* hafnium (10-11) [#194], 17.0 Å slab model cut between planes separated by 2.02 Å, positions optimized in a (1×1) cell, hafnium site 0.39 Å deeper than the outermost atom: r2SCAN meta-GGA (remark: r2SCAN probably overstates the clean faces' magnetism) outward displacement from the bulk site -0.08 Å, lateral displacement from the bulk site 0.08 Å, Bader charge 0.06 e, shortest Hf-Hf distance 3.066 Å, atomic magnetic moment 0.17 μB
* iridium [#225], step along [001] on the (110) surface, mean for Ir atoms coordinated by 7 atoms within 3.25 Å, non-reconstructed (650) vicinal with single-height steps separating terraces of width 14.9 Å: GGA-PBEsol outward displacement from the bulk site (normal to the vicinal surface) -0.14 Å, mean change in its bond lengths from the bulk -2.5 %, centre of its occupied d states (relative to the Fermi level) -2.98 eV
* tungsten [#229], kink in the step along [1-11] on the (110) surface, averaged over tungsten atoms having 8 neighbors within a 3.28 Å radius, from high-index (15 10 -3) without reconstruction, 10.0 Å between kinks, terraces of width 8.8 Å: GGA-PBEsol outward displacement from the bulk site (normal to the vicinal surface) -0.18 Å, mean change in its bond lengths from the bulk -2.8 %, centre of its occupied d states (relative to the Fermi level) -2.26 eV
* silicon carbide (10-10) [#186], wurtzite-type slab 18.6 Å thick, 1×1 in-plane cell, positions relaxed, sliced where the plane spacing is 1.77 Å, top and bottom each ending in Si and C, values for C 0.76 Å under the highest surface atom: r2SCAN meta-GGA outward displacement from the bulk site 0.04 Å, lateral displacement from the bulk site 0.07 Å, Bader charge -2.75 e, shortest C-Si distance 1.835 Å
* cobalt disilicide, open step along [11-2] on the (111) surface, fluorite structure, unreconstructed, Si-Co-Si trilayer-terminated terraces, single-layer step, vicinal (597) surface, terrace width 13.2 Å, most stable edge termination in PBEsol at mid-range chemical potentials, lowest-coordinated atom 5-fold Si, 1 excess Si per period relative to bulk and terraces, averaged over the 7-fold coordinated Co atoms (cutoff 2.76 Å): GGA-PBEsol outward displacement from the bulk site (normal to the vicinal surface) 0.03 Å, mean change in its bond lengths from the bulk -0.5 %, centre of its occupied d states (relative to the Fermi level) -2.16 eV
* zirconium diboride (10-10) [#191], isostructural with AlB2, relaxed (1×1) slab 16.5 Å thick, cleaved at a 0.91 Å layer spacing to give one B face and one Zr face, for Zr lying 1.53 Å deeper than the outermost atom of the B face: r2SCAN meta-GGA (remark: r2SCAN probably overstates the clean faces' magnetism) outward displacement from the bulk site -0.02 Å, lateral displacement from the bulk site 0.00 Å, Bader charge 1.63 e, shortest Zr-B distance 2.347 Å
* aluminum nitride (10-14) [#186], wurtzite, 18.1 Å slab with 1×1 periodicity, relaxed, gap between planes at the cut 0.38 Å, Al termination on both faces, on one face, Al at a depth of 1.05 Å below the outermost atom: r2SCAN meta-GGA (remark: the clean faces are a reconstruction, which may need heat to form; may depend on the slab's thickness) outward displacement from the bulk site -0.18 Å, lateral displacement from the bulk site 0.22 Å, Bader charge 2.35 e, shortest Al-N distance 1.782 Å, atomic magnetic moment 0.00 μB
* Ni [Fm-3m], A step (close-packed, with a square microfacet) on the (111) surface, unreconstructed, one layer high, from the vicinal (112) surface with terraces 5.7 Å wide, for the Ni atom with 7 neighbours within 2.94 Å: GGA-PBEsol outward displacement from the bulk site (normal to the vicinal surface) -0.12 Å, mean change in its bond lengths from the bulk -1.9 %, centre of its occupied d states (relative to the Fermi level) -1.67 eV, atomic magnetic moment 0.74 μB